First-principles data

hybrid DFT (HSE06) predicts that titanium at the gallium position (TiGa) in ordered Ga₀.₇₅Al₀.₂₅P (space group #215) (ordered phase of the alloy) has a distance from the Ti atom to its nearest neighbour, P (charge +1) of 2.38 Å, a displacement of the Ti atom from the lattice site (charge +1) of 0.02 Å, a distance from the Ti atom to its nearest neighbour, P (charge -1) of 2.46 Å and a displacement of the Ti atom from the lattice site (charge -1) of 0.01 Å.